With r2SCAN+rVV10, we obtain for Ba$_6$Sb$_3$IBr$_2$ [C2/m, monoclinic] a ΔH$_f$ of -1.75 eV atom⁻¹.